compound & symmetry & method & volume [Å³/atom] \\
\hline
KF₂ & I4/mcm & PBE0 & 17 \\